Simulation summary

We ran DFT (r2SCAN) on the (001) surface of LaFe2Al2B (P4/mmm) (remark: on (001), C next to La, H to Al and La) and found that its adsorption energy ΔE_ads of CH4 dissociated into neighboring fragments, calculated with r2SCAN is -0.54 eV.
We ran DFT (r2SCAN) on TaV2C (Cmcm) and found that its crystallographic density D_x is 9.71 g/cm^3, its crystal binding energy relative to isolated atoms is 6.63 eV per atom and its DOS(E_F) is 0.563 per eV per atom.
We ran DD-RSH-CAM with spin-orbit coupling on RbAlSiO4 (Pna21, #33) and found that its computed smallest vertical gap relative to the band gap E_g, both from DD-RSH-CAM is 0.00 eV.
When BiAuW2O8 (C2/m) is calculated with r2SCAN+rVV10, the cell volume per atom is 13 Å3/atom.